First-principles data

Ba2SrWO6 [No. 12], substitutional lanthanum impurity at the strontium site
functional: r2SCAN with HSE06 band edges
remark: further charges may be stable
zero phonon line (hole capture at charge 0): 3.93 eV
relaxation energy (hole capture at charge 0): 0.85 eV
mean phonon energy (hole capture at charge 0): 79 meV
lower bound on the Huang Rhys factor (hole capture at charge 0): 10.8
classical barrier to nonradiative capture (hole capture at charge 0): 2.78 eV
emission peak if radiative (hole capture at charge 0): 3.08 eV

NdCuIn [P-62m], (0001) surface, ending in Nd3Cu over Cu2In3
functional: r2SCAN
work function: 2.8 eV

indium gallium zinc oxide (InGaZnO4) [No. 10], aluminum-nitrogen pair (Al_Ga–N_O), alloy with ordered site occupancy
functional: PBE0
binding energy (positive if they attract) (Al_Ga(0) + N_O(0) → Al_Ga–N_O(0)): -0.14 eV
binding energy (positive if they attract) (Al_Ga(0) + N_O(-1) → Al_Ga–N_O(-1)): -0.27 eV

FeGa5 [No. 140], (110) facet, terminated by Ga over FeGa
functional: r2SCAN
work function: 4.2 eV

Au2O(SeO3)2 [Pba2], interstitial O, in equilibrium with the phases into which the crystal would decompose
functional: r2SCAN+rVV10 with HSE06 band edges
remark: further charges may be stable
formation energy with Fermi level at valence band top (charge 0): 1.15 eV
formation energy with Fermi level at valence band top (charge -1): 4.55 eV
formation energy with Fermi level at valence band top (charge -2): 7.25 eV

ZnZrNb2O8 [No. 3], substitutional neodymium impurity at the zinc site
functional: r2SCAN with HSE06 band edges
remark: further charges may be stable
zero phonon line (hole capture at charge 0): 4.16 eV
relaxation energy (hole capture at charge 0): 0.82 eV
mean phonon energy (hole capture at charge 0): 80 meV
lower bound on the Huang Rhys factor (hole capture at charge 0): 10.2
classical barrier to nonradiative capture (hole capture at charge 0): 3.38 eV
emission peak if radiative (hole capture at charge 0): 3.34 eV

Y6RuO12 [No. 148]
functional: r2SCAN
net magnetic moment: 0.1 μB/atom

Mg2ZnN2 [I4/mmm], N vacancy
functional: r2SCAN with HSE06 band edges
remark: further charges may be stable
transition level above valence band (+2/+1): 0.42 eV
transition level below conduction band (+2/+1): 0.91 eV
transition level below conduction band (+1/0): 0.04 eV